DFT results

## rutile GeO₂ (space group P4₂/mnm), under uniaxial strain of +2% in the [001] direction, other dimensions fixed
PET-OMat-S (machine-learned potential) results
strain energy: 5.672 meV atom⁻¹
applied uniaxial stress (σ > 0 for tension): 9.036 GPa

## In₂CdF₄ (space group I4/mmm), +3.6% equibiaxial strain in (001), other strain components zero
DFT (LDA) results
strain energy: 16.54 meV atom⁻¹
avg. in-plane stress (+ = tension): 4.320 GPa

## TaFePtPd (space group I4̄m2), +2% equibiaxial strain in (001), other strain components zero
EAM (force field) results
remark: doubtful: it relaxed to a cell whose proportions differ from the given one's by over 8%
strain energy: 15.29 meV atom⁻¹
avg. in-plane stress (+ = tension): 7.901 GPa

## ZnSiSb₂ (space group I4̄2d), ε_biax = +1% in the (100) plane
DFT (PBEsol) results
strain energy: 1.449 meV atom⁻¹
avg. in-plane stress (+ = tension): 0.848 GPa